With BEEF-vdW, we obtain for orthorhombic PtFe6Mn (#25) (lattice fixed to that of MnFe6Ni) an electronic DOS in a window of about ±0.2 eV centered on the Fermi energy of 0.898 states/eV per atom, a spin polarisation near the Fermi level of 15.99 % and a maximum site-projected spin moment of 2.744 μB.